Computed values

Task: estimate the a dielectric-dependent hybrid + SOC result for the interface of SrSn0.5Ti0.5O3 with LaGa0.5In0.5O3 (substrate: KTaO3(001)) (remark: this method failed a lab check: barrier for electrons).
Answer: electron barrier from the first layer into the second layer 0.447 eV

Q: What does HSE06 + SOC give for the interface of SiGe (53.125% Ge) with silicon (substrate: Si0.75Ge0.25(001))?
A: The electron barrier from the first layer into the second layer is -0.344 eV, the hole barrier from the first layer into the second layer is 0.426 eV, the calculated bandgap of the first layer is 0.879 eV and the calculated bandgap of the second layer is 0.961 eV.

Task: estimate the HSE06 + SOC result for the interface of InAsSb (37.5% Sb) with In0.9375Ga0.0625As0.5Sb0.5 (substrate: In0.625Ga0.375Sb(001)) (remark: a layer has next to no gap).
Answer: electron barrier from the first layer into the second layer 0.111 eV, hole barrier from the first layer into the second layer -0.011 eV, calculated bandgap of the first layer -0.144 eV and calculated bandgap of the second layer -0.044 eV

Q: What does HSE06 + SOC give for the interface of cadmium sulfide with ZnSeTe (56.25% Te) (substrate: InP(001))?
A: The electron barrier from the first layer into the second layer is 0.947 eV, the hole barrier from the first layer into the second layer is -1.146 eV, the calculated bandgap of the first layer is 2.092 eV and the calculated bandgap of the second layer is 1.893 eV.

Task: estimate the a dielectric-dependent hybrid + SOC result for the interface of β-Ga2O3 with β-Al0.75In0.5Ga0.75O3 (substrate: β-Al1.25In0.5Ga0.25O3(−201)).
Answer: electron barrier from the first layer into the second layer 0.252 eV, calculated bandgap of the first layer 4.957 eV and calculated bandgap of the second layer 4.985 eV

Task: estimate the HSE06 + SOC result for the interface of InGaAs (6.25% In) with Hg0.4375Zn0.5625S0.875Se0.0625Te0.0625 (substrate: Ge(110)) (remark: this method failed a lab check: barrier for electrons).
Answer: electron barrier from the first layer into the second layer -0.653 eV

Task: estimate the HSE06 + SOC result for the interface of indium phosphide with InAlP (81.25% In) (substrate: In0.8125Al0.1875P(001)).
Answer: electron barrier from the first layer into the second layer 0.258 eV, hole barrier from the first layer into the second layer 0.160 eV, calculated bandgap of the first layer 1.405 eV and calculated bandgap of the second layer 1.822 eV

Task: estimate the HSE06 + SOC result for the interface of ZnSTe (25% Te) with germanium (substrate: GaAs(110)) (remark: this method failed a lab check: barrier for electrons).
Answer: electron barrier from the first layer into the second layer -0.043 eV